- ThRu (Pm-3m): r²SCAN volume 22.4 Å³/atom
- orthorhombic GaPt3Si5 (Imm2, #44), pair: Ga Si: PET-MAD, in a cluster expansion on structures that the potential relaxed and DFT didn't proportion of antisites at 1000 K predicted by a cluster expansion of machine learning interatomic potential energies 83.3 %, chemical ordering energy from a cluster expansion fitted to a machine-learning potential 2 meV per atom
- tetragonal AgHg2InS4 (I-42m, #121): r²SCAN volume 25.3 Å³/atom
- tetragonal KO2Th2 (I4/mmm, #139): r²SCAN formation energy from the elements -2.00 eV atom⁻¹
- Na2HfO3 (C2/m): r²SCAN hole self-trapping energy 0.91 eV, hole polaron level depth (ε_pol − E_VBM) 2.47 eV
- trigonal Al2Au2CTa2 (P-3m1, #164): r²SCAN volume 15.4 Å³/atom
- tetragonal BaFLiTe (P4/nmm, #129): HSE net magnetization 0.00 Bohr magnetons per atom
- tetragonal Al3C4LaSi (I4/m, #87), neutral missing aluminum atom: r²SCAN ΔM_tot per vacancy 0.26 Bohr magnetons
- tetragonal BiInSn6Te8 (P4_2/mmc, #131): r²SCAN density 6.59 g/cm^3, energy relative to competing phases 34 meV per atom, cohesive energy 2.90 eV atom⁻¹, N(EF) 0.12 per eV per atom
- tetragonal vanadia (P4/n, #85): r²SCAN density 3.41 g/cm^3, energy relative to competing phases -67 meV per atom, cohesive energy 5.84 eV atom⁻¹ [measured: V2O5 (Pmmn): cohesive energy = 5.56 eV per atom; V2O5 (α, Pmmn): density = 3.4 g/cm³]
- In5Al7N7 (P3m1), (0001) surface: r²SCAN (remark: on the second side of (0001), next to In) H2 dissociation barrier starting from the gas-phase molecule at the r2SCAN level 1.44 eV, transition-state (TS) energy for H2 splitting at the r2SCAN level 1.44 eV, r2SCAN energy of H2 fragments coadsorbed on neighboring sites 1.14 eV
- monoclinic titania (C2/m, #12): r²SCAN formation energy from the elements -3.30 eV atom⁻¹ [measured: TiO2 (phase not stated): formation enthalpy = -945.4 kJ/mol]
- monoclinic Ca3CoHfO6 (C2/c, #15): r2SCAN+U+rVV10 volume 12.8 Å³/atom
- tetragonal Ba5OSn3 (I4/mcm, #140), (100) face: r²SCAN NH3 adsorption energy ΔE_ads in the molecular state from r2SCAN -0.73 eV
- TiS2 (R-3m): r2SCAN+rVV10 formation energy from the elements -1.48 eV atom⁻¹ [measured: TiS2 (P-3m1): formation enthalpy = -407.1 kJ/mol (298 K)]
- ScNiAs (F-43m): r2SCANh formation energy from the elements -1.14 eV atom⁻¹
- Ti6CN3 (P21/m): r²SCAN volume 11.1 Å³/atom
- orthorhombic CaB5C2N2H3 (Cmc2_1, #36): r²SCAN compression modulus 102 GPa
- cubic magnesium tungsten oxide (P-43m, #215): HSE net magnetization 0.00 Bohr magnetons per atom
- cubic AlLaO6SrTi (F-43m, #216): evGW0 calculated band gap Eg 5.42 eV
- orthorhombic AlGeSi2W2 (Aem2, #39), (100) face: r²SCAN surface energy per unit area 2.30 J m-2
- GeSi3C4 (P63mc): r²SCAN density 3.97 g/cm^3, cohesive energy 6.17 eV atom⁻¹
- MgB12H12 (R-3), start: r²SCAN: GW (G0W0 from r2SCAN) calculated band gap Eg 7.56 eV
- tetragonal SSeTa5 (P4/nmm, #129), (001) face: r2SCAN+D4 surface energy per unit area 0.21 J m-2